We ran PBE+D3(BJ) on 3R-InSe and found that its volume per atom is 29.3 Å3/atom.

We ran GGA-PBEsol on a Sb-on-Ta substitution (Sb$_\text{Ta}$) in TaSiC$_{2}$ [P6$_{3}$mc, no. 186] (25% Sb) and found that its lattice parameter a is 3.230 angstrom, its cell length c is 11.74 angstrom, its doped-site bond distance d$_{avg}$, averaged over the 4 nearest neighbours is 2.424 angstrom and its relative change in mean atomic volume is 8.748 %.

When Zr$_{2}$CsAs$_{2}$(100) [I4/mmm, no. 139] (9.1 Å film) is calculated with GGA-PBEsol, the mean NN distance is 2.859 angstrom, the film thickness (nucleus to nucleus) is 6.932 angstrom and the shortest interatomic distance is 2.556 angstrom.

We ran GGA-PBEsol on hexagonal GaInO$_{3}$(10-10) [P6$_{3}$/mmc, no. 194] (8.6 Å film) and found that its E$_{vac}$ − E$_{CBM}$ is 5.00 eV.